First-principles data

Calculations on As2GaIn in P3m1 with DFT-r2SCAN (remark: without LO-TO splitting) yield an ω_max(Γ) of 260 cm^-1.

With DFT-PBE, we obtain for Co7Fe8Ni in P4/mmm a largest local spin magnetic moment μ_spin of 2.821 μB.

With DFT-PBEsol, we obtain for rock-salt sodium bromide in Fm-3m (at 3 GPa) a CBM effective mass of 0.30 m₀.

With DFT (LDA), we obtain for zinc germanium nitride (ZnGeN2) in R3m (+1.6% biaxial strain in the (0001) plane, other dimensions held) a strain energy of 7.292 meV atom⁻¹ and a mean biaxial stress (tension positive) of 6.501 GPa.

With DFT-r2SCAN, we obtain for C3NbW2 in P-6m2 (P3m1 order with 33% unlike pairs) (remark: doubtful: the cells may differ in a second way, such as a distortion that only some of them made, so their differences needn't come from the stated change) a total energy with respect to the P3m1 configuration with 17% unlike-atom pairs of -420.7 meV atom⁻¹.

Calculations on MnSe3Sn in R3 (-2% uniaxial strain along [0001]) with DFT-r2SCAN yield a DOS within ~0.2 eV of E_F of 0.432 states/eV per atom, a spin polarisation in the vicinity of the Fermi level of 38.06 % and a largest local spin magnetic moment μ_spin of 4.211 μB.

Calculations on Mg2N4SiSn in I-4 with DFT-PBEsol yield an a of 4.711 Å, a unit-cell parameter c of 8.798 Å, a mass density of 4.277 g/cm3, a mean nearest-neighbour (NN) spacing of 1.885 Å, a shortest Mg–neighbor distance in the first coordination shell of 2.074 Å and a longest Mg bond length in the first coordination shell of 2.115 Å.

Calculations on Na2Mg2GeSe in Pmm2 with DFT-r2SCAN (remark: doubtful: it includes the strain energy of another functional's geometry) yield a ΔH_f of -0.5 eV per atom.

Calculations on CdO4Zn3 in Pm with DFT (LDA) (remark: doubtful: the gap is so narrow that the bands may be inverted) yield a CBM effective mass of 0.06 m₀.

With DFT-PBE, we obtain for Cu2GeO4Sn in P-3m1 a computed energy band gap of 0.0 eV.

With GFN1-xTB (tight binding), we obtain for an atomically thin sheet of MoSe4Zr (+0.5% uniaxial strain in its plane, at right angles to a shortest lattice vector) (remark: doubtful: so small a gap may close between the k-points) a computed energy band gap of 0.1 eV.

With Stillinger-Weber (force field), we obtain for HgCd2Te3 in P3m1 a V/N of 34 Å^3/atom.